Compound	System	Theory	Remark	Relaxation volume (charge -3, Fermi level at the valence band top) [Å³]	Relaxation volume (charge -3, Fermi level at the conduction band bottom) [Å³]	Slope of the formation energy with tensile biaxial strain in the (001) plane (charge -3, Fermi level at the valence band top) [meV/%]	Slope of the formation energy with tensile strain under uniaxial stress along [100] (charge -3, Fermi level at the valence band top) [meV/%]
4H-SiC	defect pair of a boron-for-carbon substitution and a magnesium-for-silicon substitution, lowest-energy configuration for each charge state	HSE06	the pair may not be bound; not checked against measurements	13.3	12.1	-309	-122